Compound; Space group; Case; Method; Result
Hf5Zn3; No. 123; -; N12; density of states within about 0.2 eV of the Fermi level 0.656 states/eV per atom
Ba3Ti2InO9; No. 164; neutral O monovacancy (next to 1 In and 1 Ti), 30-atom cell, from the pure elements; PBEsol; formation energy 0.22 eV
BaCuSe2; No. 129; -; MACE-MPA-0 (machine-learned potential); "shear modulus (Hill average) 13.97 GPa; Young's modulus (Hill average) 37.78 GPa; elastic constant C11 63.01 GPa; elastic constant C12 44.80 GPa; elastic constant C13 23.14 GPa; elastic constant C33 75.76 GPa"
Co2C; Pnnm; (001) surface, 5.7 Å film; PBEsol; "density of states within about 0.2 eV of the Fermi level 1.284 states/eV per atom; spin polarisation near the Fermi level -55.90 %; largest spin moment on one atom 1.009 μB"